Simulation summary

DFT (r2SCAN) run on P at the coincidence interface of Mo(110) with O-terminated α-quartz SiO2(0001), most stable site, one solute atom per 1.19 nm², matched at 17:6 surface cells, rotated by 4.7°, SiO2 strained by -0.9% and -4.3% (remark: an idealized interface, with no sites tried inside the SiO2; the partner has distorted) finished: shortest P–Mo interatomic distance involving the solute = 2.48 Å, shortest P–O interatomic distance involving the solute = 3.27 Å, net Bader charge of the P solute = -0.89 e, atomic volume of the P solute (Voronoi) = 16.2 Å3
DFT (r2SCAN) run on P at the Mo Σ3 (111) symmetric tilt GB with [1-10] tilt axis (bcc), lowest-energy site, one solute atom per 0.69 nm² finished: shortest P–Mo interatomic distance involving the solute = 2.24 Å, net Bader charge of the P solute = -1.05 e, atomic volume of the P solute (Voronoi) = 13.0 Å3